Simulation summary

HSE06 on r²SCAN geometries gives a Ga atom (bonded to 5 O; 3.27 Å from the defect) (the higher in coupling of 2 such) at an O vacancy (charge 0; the missing O was bonded to 3 Ga; nearest metals Ga at 1.5 Å, Ga at 1.5 Å, Ga at 2.4 Å, Ga at 2.9 Å and Ga at 3.3 Å) in a-GaZnO (Ga:Zn = 5:1) (remark: such values missed their lab check; a learned potential made the glass) a quadrupole coupling C_Q of ⁷¹Ga of 21.7 MHz.